| Crystal | Space group | System | Theory | Result |
|---|---|---|---|---|
| Y3PtIn5 | P31m | germanium incorporated on the indium sublattice (9-fold site), 1 out of 15 | PBEsol | near-Fermi-level density of states (DOS, window half-width ≈ 0.4 eV) 0.341 states/eV per atom |
| NbCrPt6 | P4/mmm | molybdenum incorporated on the chromium sublattice, 1 out of 4 | mBEEF | near-Fermi-level density of states (DOS, window half-width ≈ 0.4 eV) 0.655 states/eV per atom; spin polarization near the Fermi level 45.70 %; net spin magnetization integrated over the cell 13.36 Bohr magnetons; largest atomic spin magnetic moment 3.726 Bohr magnetons |
| MoVSe2Te2 | Pm | - | r2SCAN+rVV10 | near-Fermi-level density of states (DOS, window half-width ≈ 0.4 eV) 0.420 states/eV per atom; spin polarization near the Fermi level -28.18 %; largest atomic spin magnetic moment 1.060 Bohr magnetons |
| USiS | P4/nmm | niobium incorporated on the uranium sublattice, 1 out of 8 | PBEsol | near-Fermi-level density of states (DOS, window half-width ≈ 0.4 eV) 1.461 states/eV per atom; spin polarization near the Fermi level 49.04 %; net spin magnetization integrated over the cell 12.09 Bohr magnetons; largest atomic spin magnetic moment 1.653 Bohr magnetons |